DFT results

HISS predicts that monoclinic CrCsP<sub>2</sub>S<sub>7</sub> in #5 has a maximum local spin moment of 2.977 Bohr magnetons.